DFT results

Q: What does r²SCAN give for InAl2P3 in Pmn21?
A: The theoretical density is 3.281 g cm⁻³, the avg. NN distance rNN is 2.390 Å, the lattice parameter along the a axis is 3.963 Å, the lattice parameter b is 11.94 Å, the c lattice constant is 5.598 Å and the average distance from the P site to its 4 nearest neighbors is 2.432 Å.

Task: estimate the HSE06 result for Rb2NaLiZn2Se4 in C222.
Answer: theoretical density 4.115 g cm⁻³, avg. NN distance rNN 2.758 Å, lattice parameter along the a axis 6.046 Å, lattice parameter b 14.30 Å, c lattice constant 6.045 Å and average distance from the Rb site to its 20 nearest neighbors 3.999 Å